Relaxed structures from a DFT study of the etch step (*O)3Si(NH2) + H2O(g) → (*O)2Si(NH2)(OH) + *OH (H2O breaking the Si-O back bond) on α-cristobalite SiO2(101) with 4.9 NH2 per nm²

They can include metastable forms, forms that only their symmetry keeps from distorting, and reference structures, such as a clean host or a free molecule. Many lattices were held, and may come from another functional. Learned potentials proposed many of the starting structures, and made any amorphous part.

A slab (24 H, 8 N, 56 O and 32 Si atoms), relaxed in r2SCAN+rVV10 with the first 40 atoms held:
120
Lattice="12.8567 0 0 -2.0524 12.6918 0 0 0 22.5" pbc="T T F"
H 7.08 2.814 6
H 3.353 5.987 6
H -0.375 9.16 6
H 8.755 12.333 6
H 1.73 0.184 6.474
H 10.859 3.357 6.474
H 7.132 6.53 6.474
H 3.405 9.703 6.474
O 5.86 1.102 7.332
O 2.133 4.275 7.332
O 11.262 7.448 7.332
O 7.535 10.621 7.332
Si 6.589 2.542 7.355
Si 2.862 5.715 7.355
Si -0.866 8.888 7.355
Si 8.264 12.061 7.355
Si 2.254 0.295 7.843
O 9.267 0.518 7.774
Si 11.383 3.467 7.843
O 5.539 3.691 7.774
Si 7.656 6.64 7.843
O 1.812 6.864 7.774
Si 3.929 9.813 7.843
O 10.941 10.037 7.774
O 0 2.816 7.898
O 9.129 5.989 7.898
O 5.402 9.162 7.898
O 1.675 12.335 7.898
Si 5.232 0.017 8.345
O 2.383 1.84 8.29
Si 1.505 3.19 8.345
O 11.512 5.013 8.29
Si 10.634 6.363 8.345
O 7.785 8.186 8.29
Si 6.907 9.536 8.345
O 4.058 11.358 8.29
O 7.806 2.577 8.414
O 4.078 5.75 8.414
O 0.351 8.923 8.414
O 9.481 12.096 8.414
Si 9.104 1.72 8.852
O 10.409 2.673 8.868
Si 5.376 4.892 8.852
O 6.682 5.846 8.867
Si 1.649 8.065 8.852
O 2.954 9.019 8.867
Si 10.778 11.238 8.852
O -0.773 12.192 8.867
O 5.267 0.654 9.824
O 1.541 3.828 9.824
O 10.67 7.001 9.824
O 6.943 10.173 9.824
O 8.899 1.154 10.353
O 5.171 4.327 10.353
O 1.443 7.499 10.353
O 10.573 10.673 10.353
Si 4.662 0.422 11.297
O 0.159 2.176 11.326
Si 0.936 3.596 11.296
O 9.289 5.348 11.325
Si 10.065 6.768 11.296
O 5.559 8.521 11.325
Si 6.337 9.941 11.296
O 1.832 11.695 11.326
O 3.64 1.624 11.637
O -0.089 4.796 11.636
O 9.04 7.969 11.636
O 5.313 11.141 11.636
Si 9.464 1.325 11.86
Si 5.737 4.498 11.86
Si 2.009 7.67 11.86
Si -1.718 10.844 11.86
O 10.938 0.681 11.984
O 7.21 3.854 11.983
O 3.482 7.026 11.984
O -0.244 10.199 11.984
O 9.573 2.877 12.303
O 5.846 6.051 12.302
O 2.119 9.223 12.302
O -1.608 12.397 12.303
O 5.86 0.446 12.381
Si 12.459 1.087 12.388
O 2.133 3.62 12.382
Si 8.731 4.26 12.387
O 11.262 6.793 12.381
Si 5.003 7.433 12.387
O 7.534 9.964 12.382
Si 1.276 10.605 12.388
Si 3.439 2.749 12.793
Si -0.289 5.921 12.793
Si 8.84 9.094 12.792
Si 5.113 12.267 12.792
O 8.472 0.534 12.871
O 4.745 3.708 12.872
O 1.017 6.881 12.872
O 10.146 10.054 12.871
N -0.183 1.749 13.948
N 8.946 4.922 13.947
N 5.219 8.094 13.947
N 1.492 11.264 13.948
H -0.37 2.743 14.068
H 8.76 5.916 14.068
H 5.03 9.087 14.071
H 1.298 12.256 14.072
N 3.181 2.004 14.305
N -0.545 5.175 14.305
N 8.587 8.348 14.305
N 4.859 11.521 14.305
H 2.205 1.91 14.57
H 11.334 5.078 14.566
H 7.61 8.254 14.569
H 3.882 11.424 14.568
H 12.305 1.232 14.735
H 8.578 4.405 14.734
H 4.86 7.574 14.736
H 1.13 10.742 14.735
H 3.754 2.278 15.089
H 0.021 5.457 15.09
H 9.156 8.632 15.087
H 5.426 11.805 15.089

A slab (26 H, 8 N, 57 O and 32 Si atoms), relaxed in r2SCAN+rVV10 with the first 40 atoms held:
123
Lattice="12.8567 0 0 -2.0524 12.6918 0 0 0 22.5" pbc="T T F"
H 7.08 2.814 6
H 3.353 5.987 6
H -0.375 9.16 6
H 8.755 12.333 6
H 1.73 0.184 6.474
H 10.859 3.357 6.474
H 7.132 6.53 6.474
H 3.405 9.703 6.474
O 5.86 1.102 7.332
O 2.133 4.275 7.332
O 11.262 7.448 7.332
O 7.535 10.621 7.332
Si 6.589 2.542 7.355
Si 2.862 5.715 7.355
Si -0.866 8.888 7.355
Si 8.264 12.061 7.355
Si 2.254 0.295 7.843
O 9.267 0.518 7.774
Si 11.383 3.467 7.843
O 5.539 3.691 7.774
Si 7.656 6.64 7.843
O 1.812 6.864 7.774
Si 3.929 9.813 7.843
O 10.941 10.037 7.774
O 0 2.816 7.898
O 9.129 5.989 7.898
O 5.402 9.162 7.898
O 1.675 12.335 7.898
Si 5.232 0.017 8.345
O 2.383 1.84 8.29
Si 1.505 3.19 8.345
O 11.512 5.013 8.29
Si 10.634 6.363 8.345
O 7.785 8.186 8.29
Si 6.907 9.536 8.345
O 4.058 11.358 8.29
O 7.806 2.577 8.414
O 4.078 5.75 8.414
O 0.351 8.923 8.414
O 9.481 12.096 8.414
Si 9.105 1.721 8.847
Si 5.376 4.891 8.849
Si 10.774 11.238 8.847
O 10.409 2.675 8.866
O 6.681 5.847 8.868
Si 1.65 8.066 8.852
O 2.955 9.019 8.868
O -0.772 12.187 8.87
O 5.293 0.635 9.836
O 1.553 3.825 9.825
O 10.678 7.006 9.822
O 6.924 10.165 9.831
O 8.905 1.149 10.341
O 5.173 4.304 10.341
O 10.526 10.671 10.34
O 1.451 7.508 10.358
Si 4.693 0.397 11.312
O 0.183 2.164 11.323
Si 0.959 3.584 11.301
O 9.287 5.359 11.311
Si 10.077 6.769 11.295
Si 6.343 9.951 11.318
O 1.867 11.664 11.322
O 5.557 8.535 11.374
O 3.665 1.597 11.643
O -0.061 4.787 11.643
O 9.057 7.97 11.644
O 5.334 11.154 11.686
Si 9.487 1.339 11.838
Si 5.757 4.47 11.84
Si -1.741 10.833 11.834
Si 2.01 7.676 11.866
O -0.272 10.163 11.889
O 10.953 0.674 11.958
O 7.233 3.831 11.955
O 3.489 7.049 12
O 9.624 2.896 12.257
O 5.865 6.028 12.26
O 2.094 9.23 12.33
Si 1.218 10.599 12.347
O -1.599 12.379 12.287
O 5.849 0.395 12.442
Si 12.471 1.075 12.378
O 2.158 3.597 12.384
Si 8.749 4.255 12.366
O 11.275 6.777 12.379
Si 5.025 7.403 12.399
O 7.559 9.972 12.382
Si 3.465 2.728 12.797
Si -0.276 5.909 12.798
Si 8.852 9.09 12.802
O 8.484 0.591 12.856
O 4.772 3.688 12.862
O 1.027 6.877 12.879
O 10.161 10.048 12.882
Si 5.153 12.286 12.85
N -0.179 1.724 13.942
N 8.951 4.905 13.931
N 1.215 11.269 13.934
N 5.276 7.953 13.996
H 1.395 12.272 14.009
H -0.356 2.719 14.066
H 8.76 5.896 14.064
N 3.219 1.993 14.312
N -0.533 5.162 14.307
N 8.592 8.346 14.313
H 4.915 8.862 14.267
N 5.036 11.695 14.424
H 0.377 11.073 14.47
H 2.252 1.901 14.605
H 11.349 5.066 14.574
H 7.613 8.234 14.561
H 12.291 1.209 14.722
H 8.595 4.375 14.715
H 5.109 7.289 14.742
H 4.323 11.05 14.744
H 2.842 8.783 14.938
H 2.366 10.232 14.942
H 5.887 11.594 14.956
H 3.834 2.202 15.083
H 0.045 5.421 15.092
H 9.143 8.638 15.105
O 2.995 9.619 15.392

A slab (26 H, 8 N, 57 O and 32 Si atoms), relaxed in r2SCAN+rVV10 with the first 40 atoms held:
123
Lattice="12.8567 0 0 -2.0524 12.6918 0 0 0 22.5" pbc="T T F"
H 7.08 2.814 6
H 3.353 5.987 6
H -0.375 9.16 6
H 8.755 12.333 6
H 1.73 0.184 6.474
H 10.859 3.357 6.474
H 7.132 6.53 6.474
H 3.405 9.703 6.474
O 5.86 1.102 7.332
O 2.133 4.275 7.332
O 11.262 7.448 7.332
O 7.535 10.621 7.332
Si 6.589 2.542 7.355
Si 2.862 5.715 7.355
Si -0.866 8.888 7.355
Si 8.264 12.061 7.355
Si 2.254 0.295 7.843
O 9.267 0.518 7.774
Si 11.383 3.467 7.843
O 5.539 3.691 7.774
Si 7.656 6.64 7.843
O 1.812 6.864 7.774
Si 3.929 9.813 7.843
O 10.941 10.037 7.774
O 0 2.816 7.898
O 9.129 5.989 7.898
O 5.402 9.162 7.898
O 1.675 12.335 7.898
Si 5.232 0.017 8.345
O 2.383 1.84 8.29
Si 1.505 3.19 8.345
O 11.512 5.013 8.29
Si 10.634 6.363 8.345
O 7.785 8.186 8.29
Si 6.907 9.536 8.345
O 4.058 11.358 8.29
O 7.806 2.577 8.414
O 4.078 5.75 8.414
O 0.351 8.923 8.414
O 9.481 12.096 8.414
Si 5.375 4.893 8.848
Si 9.103 1.719 8.853
O 10.409 2.671 8.867
O 6.682 5.845 8.869
Si 1.649 8.066 8.853
O 2.955 9.019 8.868
Si 10.779 11.239 8.852
O -0.772 12.192 8.867
O 5.272 0.659 9.821
O 1.544 3.823 9.827
O 10.676 7.011 9.819
O 6.946 10.172 9.824
O 5.153 4.326 10.347
O 8.9 1.153 10.357
O 1.446 7.5 10.355
O 10.574 10.675 10.354
Si 4.665 0.427 11.291
O 0.167 2.186 11.35
Si 0.95 3.602 11.306
O 9.313 5.351 11.318
Si 10.076 6.777 11.294
O 5.558 8.53 11.333
Si 6.347 9.943 11.298
O 1.839 11.699 11.324
O 3.642 1.628 11.627
O -0.068 4.807 11.643
O 9.045 7.971 11.637
O 5.331 11.156 11.629
Si 5.746 4.502 11.839
Si 9.466 1.341 11.862
O 7.223 3.866 11.937
Si 2.011 7.676 11.862
Si -1.717 10.848 11.861
O 10.934 0.691 11.999
O 3.485 7.032 11.986
O -0.24 10.209 11.98
O 9.569 2.89 12.307
O 5.839 6.048 12.295
O 2.125 9.231 12.295
O -1.611 12.401 12.304
O 5.868 0.46 12.373
Si 12.459 1.093 12.404
O 2.162 3.632 12.381
Si 8.734 4.282 12.389
O 11.275 6.806 12.375
Si 5.005 7.436 12.392
O 7.545 9.97 12.381
Si 1.281 10.611 12.386
Si 3.453 2.744 12.794
Si -0.283 5.931 12.8
Si 8.848 9.095 12.797
Si 5.113 12.267 12.789
O 8.455 0.57 12.886
O 4.794 3.672 12.871
O 1.021 6.893 12.881
O 10.153 10.056 12.873
N 8.91 4.938 13.948
N 1.508 11.271 13.944
N -0.178 1.748 13.964
N 5.234 8.085 13.952
H -0.366 2.742 14.09
H 6.363 2.786 14.125
H 8.78 5.941 14.063
H 5.062 9.079 14.091
H 1.314 12.262 14.073
H 7.602 1.925 14.28
N 3.209 2.005 14.305
N -0.554 5.181 14.307
N 8.597 8.349 14.308
N 4.859 11.515 14.298
H 3.872 11.395 14.52
H 2.243 1.919 14.602
H 11.323 5.064 14.554
H 7.621 8.228 14.562
H 8.428 4.428 14.682
H 4.9 7.558 14.747
H 1.162 10.747 14.737
H 12.32 1.229 14.754
O 7.039 2.539 14.772
H 3.831 2.202 15.075
H -0.008 5.474 15.104
H 9.148 8.65 15.098
H 5.354 11.879 15.099

A slab (26 H, 8 N, 57 O and 32 Si atoms), relaxed in r2SCAN+rVV10 with the first 40 atoms held:
123
Lattice="12.8567 0 0 -2.0524 12.6918 0 0 0 22.5" pbc="T T F"
H 7.08 2.814 6
H 3.353 5.987 6
H -0.375 9.16 6
H 8.755 12.333 6
H 1.73 0.184 6.474
H 10.859 3.357 6.474
H 7.132 6.53 6.474
H 3.405 9.703 6.474
O 5.86 1.102 7.332
O 2.133 4.275 7.332
O 11.262 7.448 7.332
O 7.535 10.621 7.332
Si 6.589 2.542 7.355
Si 2.862 5.715 7.355
Si -0.866 8.888 7.355
Si 8.264 12.061 7.355
Si 2.254 0.295 7.843
O 9.267 0.518 7.774
Si 11.383 3.467 7.843
O 5.539 3.691 7.774
Si 7.656 6.64 7.843
O 1.812 6.864 7.774
Si 3.929 9.813 7.843
O 10.941 10.037 7.774
O 0 2.816 7.898
O 9.129 5.989 7.898
O 5.402 9.162 7.898
O 1.675 12.335 7.898
Si 5.232 0.017 8.345
O 2.383 1.84 8.29
Si 1.505 3.19 8.345
O 11.512 5.013 8.29
Si 10.634 6.363 8.345
O 7.785 8.186 8.29
Si 6.907 9.536 8.345
O 4.058 11.358 8.29
O 7.806 2.577 8.414
O 4.078 5.75 8.414
O 0.351 8.923 8.414
O 9.481 12.096 8.414
Si 9.103 1.72 8.848
O 10.409 2.671 8.869
Si 5.376 4.893 8.852
O 6.682 5.846 8.867
Si 1.65 8.066 8.852
O 2.955 9.019 8.868
Si 10.779 11.238 8.853
O -0.772 12.192 8.867
O 5.27 0.656 9.824
O 1.545 3.828 9.824
O 10.672 6.998 9.825
O 6.945 10.173 9.824
O 8.889 1.147 10.346
O 5.172 4.323 10.351
O 1.444 7.499 10.351
O 10.574 10.678 10.356
Si 4.668 0.424 11.297
O 0.169 2.168 11.32
Si 0.941 3.59 11.295
O 9.281 5.351 11.325
Si 10.067 6.767 11.298
O 5.559 8.532 11.334
Si 6.348 9.945 11.301
O 1.845 11.693 11.328
O 3.642 1.622 11.639
O -0.086 4.788 11.636
O 9.045 7.969 11.639
O 5.337 11.158 11.641
Si 9.469 1.327 11.842
Si 5.738 4.497 11.858
Si 2.012 7.668 11.858
Si -1.716 10.847 11.864
O 10.937 0.678 11.974
O 7.212 3.85 11.981
O 3.487 7.027 11.976
O -0.239 10.209 11.98
O 9.581 2.879 12.289
O 5.852 6.051 12.293
O 2.119 9.221 12.302
O -1.613 12.4 12.312
O 5.869 0.452 12.379
Si 12.456 1.092 12.39
O 2.133 3.614 12.386
Si 8.729 4.263 12.389
O 11.264 6.782 12.383
Si 5.007 7.432 12.387
O 7.547 9.968 12.383
Si 1.282 10.606 12.39
Si 3.442 2.746 12.798
Si -0.285 5.914 12.793
Si 8.849 9.092 12.799
Si 5.117 12.275 12.799
O 8.478 0.555 12.882
O 4.744 3.711 12.869
O 1.021 6.873 12.866
O 10.155 10.05 12.875
N -0.221 1.779 13.94
N 5.222 8.083 13.95
N 1.502 11.267 13.949
H -0.299 2.79 14.034
N 8.962 4.898 13.952
H 8.777 5.887 14.102
H 5.018 9.072 14.082
H 1.309 12.259 14.073
N 3.195 2.003 14.311
N -0.539 5.165 14.305
N 8.595 8.343 14.309
N 4.861 11.545 14.314
H 2.223 1.893 14.584
H 10.101 2.564 14.63
H 11.344 5.11 14.589
H 7.616 8.231 14.561
H 3.889 11.459 14.593
H 12.196 1.325 14.73
H 9.059 1.475 14.681
H 8.656 4.346 14.744
H 4.88 7.552 14.739
H 1.142 10.747 14.738
H 3.769 2.279 15.093
H 0.054 5.42 15.08
H 9.141 8.651 15.1
H 5.461 11.759 15.095
O 9.564 2.065 15.259

A slab (26 H, 8 N, 57 O and 32 Si atoms), relaxed in r2SCAN+rVV10 with the first 40 atoms held:
123
Lattice="12.8567 0 0 -2.0524 12.6918 0 0 0 22.5" pbc="T T F"
H 7.08 2.814 6
H 3.353 5.987 6
H -0.375 9.16 6
H 8.755 12.333 6
H 1.73 0.184 6.474
H 10.859 3.357 6.474
H 7.132 6.53 6.474
H 3.405 9.703 6.474
O 5.86 1.102 7.332
O 2.133 4.275 7.332
O 11.262 7.448 7.332
O 7.535 10.621 7.332
Si 6.589 2.542 7.355
Si 2.862 5.715 7.355
Si -0.866 8.888 7.355
Si 8.264 12.061 7.355
Si 2.254 0.295 7.843
O 9.267 0.518 7.774
Si 11.383 3.467 7.843
O 5.539 3.691 7.774
Si 7.656 6.64 7.843
O 1.812 6.864 7.774
Si 3.929 9.813 7.843
O 10.941 10.037 7.774
O 0 2.816 7.898
O 9.129 5.989 7.898
O 5.402 9.162 7.898
O 1.675 12.335 7.898
Si 5.232 0.017 8.345
O 2.383 1.84 8.29
Si 1.505 3.19 8.345
O 11.512 5.013 8.29
Si 10.634 6.363 8.345
O 7.785 8.186 8.29
Si 6.907 9.536 8.345
O 4.058 11.358 8.29
O 7.806 2.577 8.414
O 4.078 5.75 8.414
O 0.351 8.923 8.414
O 9.481 12.096 8.414
Si 9.103 1.721 8.846
Si 5.379 4.894 8.848
Si 1.647 8.065 8.847
O 10.409 2.672 8.866
O 6.682 5.85 8.867
O 2.956 9.015 8.868
Si 10.78 11.239 8.855
O -0.772 12.193 8.867
O 5.277 0.658 9.823
O 1.547 3.814 9.833
O 10.673 6.992 9.826
O 6.922 10.167 9.835
O 8.879 1.145 10.335
O 5.191 4.323 10.347
O 1.415 7.477 10.334
O 10.595 10.672 10.36
Si 4.688 0.381 11.294
O 0.175 2.159 11.336
Si 0.95 3.576 11.311
O 9.275 5.343 11.331
Si 10.073 6.752 11.299
O 5.574 8.481 11.321
Si 6.348 9.902 11.317
O 1.928 11.619 11.296
O 9.055 7.956 11.64
O 3.63 1.545 11.657
O -0.076 4.773 11.658
O 5.321 11.072 11.745
Si 9.47 1.319 11.83
Si 2.014 7.639 11.826
O 10.936 0.656 11.917
Si 5.742 4.477 11.86
O 3.485 6.976 11.897
Si -1.71 10.848 11.873
O 7.213 3.825 12.014
O -0.229 10.22 12.022
O 2.154 9.192 12.248
O 9.596 2.871 12.269
O 5.858 6.025 12.325
O -1.623 12.394 12.329
O 5.884 0.451 12.379
Si 12.434 1.082 12.39
O 2.152 3.603 12.397
Si 8.743 4.241 12.393
O 11.273 6.773 12.379
Si 4.985 7.388 12.361
O 7.55 9.929 12.397
Si 1.309 10.576 12.372
O 8.47 0.552 12.844
Si 3.44 2.695 12.784
O 4.73 3.681 12.837
Si -0.275 5.91 12.802
Si 8.863 9.071 12.804
Si 5.122 12.267 12.823
O 1.033 6.869 12.862
O 10.165 10.034 12.876
N 12.556 1.757 13.941
N 5.105 8.053 13.936
N 1.43 11.286 13.923
N 8.973 4.881 13.958
H -0.426 2.758 14.063
H 8.766 5.868 14.098
H 4.623 8.937 14.07
H 3.09 0.928 14.228
N 3.298 1.924 14.306
H 6.499 2.181 14.317
N -0.526 5.189 14.325
N 8.612 8.328 14.317
H 2.382 11.371 14.279
N 4.775 11.626 14.369
H 11.355 5.064 14.578
H 7.644 8.259 14.615
H 0.837 10.896 14.644
H 12.2 1.252 14.738
H 8.639 4.342 14.747
H 4.866 7.434 14.701
H 5.499 11.042 14.772
H 5.166 1.893 14.974
H 2.637 2.336 14.953
H 4.56 12.383 15.021
O 6.132 1.832 15.138
H 0.021 5.503 15.112
H 9.221 8.555 15.088

A slab (26 H, 8 N, 57 O and 32 Si atoms), relaxed in r2SCAN+rVV10 with the first 40 atoms held:
123
Lattice="12.8567 0 0 -2.0524 12.6918 0 0 0 22.5" pbc="T T F"
H 7.08 2.814 6
H 3.353 5.987 6
H -0.375 9.16 6
H 8.755 12.333 6
H 1.73 0.184 6.474
H 10.859 3.357 6.474
H 7.132 6.53 6.474
H 3.405 9.703 6.474
O 5.86 1.102 7.332
O 2.133 4.275 7.332
O 11.262 7.448 7.332
O 7.535 10.621 7.332
Si 6.589 2.542 7.355
Si 2.862 5.715 7.355
Si -0.866 8.888 7.355
Si 8.264 12.061 7.355
Si 2.254 0.295 7.843
O 9.267 0.518 7.774
Si 11.383 3.467 7.843
O 5.539 3.691 7.774
Si 7.656 6.64 7.843
O 1.812 6.864 7.774
Si 3.929 9.813 7.843
O 10.941 10.037 7.774
O 0 2.816 7.898
O 9.129 5.989 7.898
O 5.402 9.162 7.898
O 1.675 12.335 7.898
Si 5.232 0.017 8.345
O 2.383 1.84 8.29
Si 1.505 3.19 8.345
O 11.512 5.013 8.29
Si 10.634 6.363 8.345
O 7.785 8.186 8.29
Si 6.907 9.536 8.345
O 4.058 11.358 8.29
O 7.806 2.577 8.414
O 4.078 5.75 8.414
O 0.351 8.923 8.414
O 9.481 12.096 8.414
Si 9.104 1.72 8.849
Si 10.774 11.239 8.846
O 10.409 2.674 8.866
Si 5.376 4.892 8.851
O 6.681 5.846 8.868
Si 1.65 8.066 8.854
O 2.955 9.02 8.868
O -0.771 12.186 8.87
O 5.293 0.632 9.836
O 1.545 3.823 9.826
O 10.682 7.004 9.821
O 6.933 10.168 9.829
O 8.904 1.147 10.344
O 5.171 4.313 10.346
O 10.519 10.668 10.336
O 1.456 7.512 10.362
Si 4.696 0.382 11.311
O 0.181 2.15 11.319
Si 0.955 3.572 11.302
O 9.295 5.344 11.306
Si 10.079 6.758 11.292
O 5.573 8.507 11.34
Si 6.347 9.929 11.309
O 1.873 11.647 11.318
O 3.661 1.575 11.645
O 9.054 7.954 11.637
O -0.071 4.766 11.659
O 5.32 11.118 11.68
Si 9.478 1.329 11.845
Si -1.745 10.824 11.828
Si 5.747 4.47 11.85
Si 2.008 7.674 11.875
O -0.275 10.155 11.875
O 10.947 0.67 11.969
O 7.227 3.838 11.96
O 3.488 7.049 12.015
O 9.606 2.883 12.275
O 5.843 6.022 12.296
O 2.087 9.226 12.347
Si 1.209 10.594 12.346
O -1.606 12.368 12.289
O 5.859 0.379 12.434
Si 12.468 1.066 12.379
O 2.159 3.581 12.38
Si 8.745 4.253 12.369
O 11.277 6.772 12.376
Si 5.024 7.414 12.4
O 7.553 9.944 12.385
Si 3.462 2.708 12.795
Si -0.279 5.901 12.804
Si 8.853 9.072 12.799
Si 5.156 12.25 12.842
O 8.475 0.57 12.857
O 4.768 3.668 12.863
O 1.024 6.864 12.876
O 10.158 10.035 12.873
N -0.168 1.719 13.94
N 8.953 4.911 13.929
N 1.181 11.281 13.923
N 5.273 8.047 13.962
H 1.369 12.282 13.999
H -0.335 2.716 14.066
H 8.776 5.906 14.058
H 5.215 9.045 14.136
N 3.218 1.963 14.309
N -0.536 5.169 14.321
N 8.62 8.319 14.311
N 5.088 11.56 14.379
H 0.338 11.089 14.452
H 2.245 1.866 14.583
H 11.341 5.049 14.567
H 7.65 8.219 14.591
H 12.309 1.209 14.727
H 8.596 4.391 14.719
H 5.027 7.517 14.786
H 3.093 8.962 14.818
H 4.304 11.033 14.758
H 2.328 10.272 14.964
H 3.796 2.233 15.09
H 0.002 5.489 15.112
H 9.199 8.6 15.087
H 5.677 11.931 15.107
O 2.989 9.704 15.424

A slab (26 H, 8 N, 57 O and 32 Si atoms), relaxed in r2SCAN+rVV10 with the first 40 atoms held:
123
Lattice="12.8567 0 0 -2.0524 12.6918 0 0 0 22.5" pbc="T T F"
H 7.08 2.814 6
H 3.353 5.987 6
H -0.375 9.16 6
H 8.755 12.333 6
H 1.73 0.184 6.474
H 10.859 3.357 6.474
H 7.132 6.53 6.474
H 3.405 9.703 6.474
O 5.86 1.102 7.332
O 2.133 4.275 7.332
O 11.262 7.448 7.332
O 7.535 10.621 7.332
Si 6.589 2.542 7.355
Si 2.862 5.715 7.355
Si -0.866 8.888 7.355
Si 8.264 12.061 7.355
Si 2.254 0.295 7.843
O 9.267 0.518 7.774
Si 11.383 3.467 7.843
O 5.539 3.691 7.774
Si 7.656 6.64 7.843
O 1.812 6.864 7.774
Si 3.929 9.813 7.843
O 10.941 10.037 7.774
O 0 2.816 7.898
O 9.129 5.989 7.898
O 5.402 9.162 7.898
O 1.675 12.335 7.898
Si 5.232 0.017 8.345
O 2.383 1.84 8.29
Si 1.505 3.19 8.345
O 11.512 5.013 8.29
Si 10.634 6.363 8.345
O 7.785 8.186 8.29
Si 6.907 9.536 8.345
O 4.058 11.358 8.29
O 7.806 2.577 8.414
O 4.078 5.75 8.414
O 0.351 8.923 8.414
O 9.481 12.096 8.414
Si 5.378 4.894 8.848
Si 1.65 8.069 8.847
Si 9.1 1.716 8.859
O 10.407 2.67 8.865
O 6.683 5.845 8.868
O 2.957 9.018 8.868
Si 10.782 11.24 8.854
O -0.771 12.194 8.867
O 5.269 0.689 9.804
O 1.519 3.812 9.834
O 10.665 6.994 9.826
O 6.936 10.168 9.824
O 5.172 4.326 10.35
O 8.878 1.162 10.362
O 1.436 7.514 10.35
O 10.616 10.681 10.364
Si 4.617 0.546 11.258
O 0.023 2.235 11.338
Si 0.862 3.619 11.29
O 9.196 5.424 11.347
Si 10.035 6.811 11.294
O 5.722 8.35 11.294
Si 6.329 9.862 11.283
O 1.919 11.763 11.395
O 3.471 1.673 11.47
O -0.116 4.867 11.593
O 9.051 8.048 11.604
O 5.144 10.911 11.582
Si 9.39 1.37 11.882
Si 5.693 4.443 11.873
Si 2.008 7.695 11.85
Si -1.716 10.91 11.88
O 7.176 3.819 12.035
O 3.485 7.056 11.958
O 10.839 0.682 12.069
O -0.216 10.334 12.071
O 9.576 2.943 12.248
O 2.122 9.25 12.29
O -1.666 12.471 12.291
O 5.751 0.873 12.35
Si 12.363 1.135 12.413
O 2.032 3.622 12.414
Si 8.698 4.294 12.392
O 5.785 5.963 12.406
O 11.229 6.825 12.387
Si 5.021 7.386 12.381
O 7.508 9.989 12.39
Si 1.335 10.657 12.416
H 4.941 11.067 12.525
Si 3.332 2.705 12.726
O 4.672 3.626 12.833
Si -0.309 5.965 12.775
Si 8.836 9.146 12.784
O 8.349 0.692 12.921
O 1.004 6.92 12.863
O 10.144 10.107 12.877
Si 6.841 0.627 13.506
N 5.208 8.089 13.933
N -0.254 1.801 13.967
N 8.922 4.937 13.958
H 4.997 9.074 14.041
N 1.667 11.285 13.99
H -0.405 2.802 14.078
H 8.732 5.928 14.097
O 4.582 11.792 14.09
H 1.358 12.253 14.122
N 3.126 1.864 14.192
H 3.622 11.578 14.192
N -0.556 5.203 14.28
N 8.6 8.368 14.287
H 6.271 2.704 14.42
H 2.181 1.83 14.559
H 11.328 5.116 14.558
H 7.628 8.29 14.57
N 6.5 1.768 14.73
H 4.818 7.581 14.716
H 12.21 1.305 14.756
H 8.601 4.401 14.753
H 1.348 10.729 14.774
H 3.837 1.933 14.907
H 0.035 5.448 15.06
H 9.187 8.634 15.063
H 7.066 1.787 15.565

A slab (26 H, 8 N, 57 O and 32 Si atoms), relaxed in r2SCAN+rVV10 with the first 40 atoms held:
123
Lattice="12.8567 0 0 -2.0524 12.6918 0 0 0 22.5" pbc="T T F"
H 7.08 2.814 6
H 3.353 5.987 6
H -0.375 9.16 6
H 8.755 12.333 6
H 1.73 0.184 6.474
H 10.859 3.357 6.474
H 7.132 6.53 6.474
H 3.405 9.703 6.474
O 5.86 1.102 7.332
O 2.133 4.275 7.332
O 11.262 7.448 7.332
O 7.535 10.621 7.332
Si 6.589 2.542 7.355
Si 2.862 5.715 7.355
Si -0.866 8.888 7.355
Si 8.264 12.061 7.355
Si 2.254 0.295 7.843
O 9.267 0.518 7.774
Si 11.383 3.467 7.843
O 5.539 3.691 7.774
Si 7.656 6.64 7.843
O 1.812 6.864 7.774
Si 3.929 9.813 7.843
O 10.941 10.037 7.774
O 0 2.816 7.898
O 9.129 5.989 7.898
O 5.402 9.162 7.898
O 1.675 12.335 7.898
Si 5.232 0.017 8.345
O 2.383 1.84 8.29
Si 1.505 3.19 8.345
O 11.512 5.013 8.29
Si 10.634 6.363 8.345
O 7.785 8.186 8.29
Si 6.907 9.536 8.345
O 4.058 11.358 8.29
O 7.806 2.577 8.414
O 4.078 5.75 8.414
O 0.351 8.923 8.414
O 9.481 12.096 8.414
Si 5.379 4.895 8.848
Si 9.1 1.715 8.862
O 10.407 2.67 8.865
O 6.683 5.846 8.866
Si 1.647 8.066 8.85
O 2.955 9.025 8.877
Si 10.78 11.24 8.853
O -0.769 12.191 8.866
O 5.285 0.657 9.821
O 1.523 3.808 9.836
O 10.653 6.996 9.826
O 6.951 10.163 9.824
O 5.171 4.332 10.347
O 1.432 7.504 10.349
O 8.87 1.151 10.358
O 10.604 10.676 10.357
H 4.299 10.763 11.143
Si 4.642 0.505 11.285
O 0.027 2.218 11.323
Si 0.867 3.601 11.295
O 9.2 5.408 11.344
Si 10.022 6.804 11.295
O 5.672 8.356 11.254
Si 6.312 9.853 11.271
O 1.958 11.703 11.374
O 3.499 1.629 11.505
O -0.111 4.847 11.607
O 9.029 8.037 11.609
O 5.128 10.91 11.611
Si 9.384 1.339 11.885
Si 5.692 4.455 11.87
Si 1.996 7.675 11.855
Si -1.726 10.9 11.872
O 10.845 0.665 12.039
O 7.172 3.827 12.028
O 3.471 7.034 11.963
O -0.226 10.313 12.04
O 9.56 2.914 12.252
O 2.117 9.233 12.284
O -1.662 12.458 12.288
O 5.776 0.747 12.386
Si 12.362 1.122 12.401
O 2.035 3.581 12.419
Si 8.7 4.276 12.39
O 5.783 5.979 12.4
O 11.222 6.815 12.382
Si 5.003 7.395 12.374
O 7.476 9.991 12.379
Si 1.318 10.637 12.418
Si 3.35 2.688 12.742
O 4.673 3.63 12.817
Si -0.322 5.951 12.781
Si 8.81 9.148 12.779
O 8.369 0.628 12.915
O 0.99 6.909 12.867
O 10.123 10.103 12.863
Si 6.877 0.547 13.555
N 5.194 8.156 13.891
H 5.058 9.162 13.937
N -0.271 1.79 13.954
N 8.929 4.915 13.956
N 1.611 11.273 13.983
H -0.424 2.79 14.068
H 8.715 5.899 14.107
H 1.353 12.255 14.107
N 3.18 1.873 14.224
H 6.478 2.749 14.326
N -0.574 5.199 14.288
N 8.571 8.383 14.285
H 3.711 11.532 14.331
O 4.642 11.826 14.342
H 11.31 5.111 14.564
H 7.601 8.313 14.574
H 12.199 1.29 14.744
N 6.553 1.804 14.678
H 2.263 1.862 14.651
H 4.777 7.721 14.702
H 8.639 4.363 14.752
H 1.265 10.737 14.77
H 3.945 1.913 14.884
H 0.02 5.436 15.067
H 9.165 8.647 15.057
H 7.018 1.782 15.574
